First-principles data

LiTiRhPb in F-43m by PET-OMAD-S+D3(BJ) (machine-learned potential) => E_form -0.47 eV per atom
Cu₃AgIn in Cm, under 20 GPa by PBEsol+SOC => DOS near EF (about ±0.2 eV) 0.268 states/eV per atom
CaZnMo₂O₈ in I4̄ by DFT-LDA (remark: doubtful: it includes the strain energy of another functional's geometry) => enthalpy of mixing ΔH_mix from the I41/a end members CaMoO₄ and ZnMoO₄ 26.95 meV per atom
CuMnAs in P4/nmm, -2% (001) biaxial strain by CHGNet 0.3.0 (machine-learned potential) (remark: not the ground state; without LO-TO splitting) => maximum zone-center phonon frequency (no LO-TO splitting) 198 cm^-1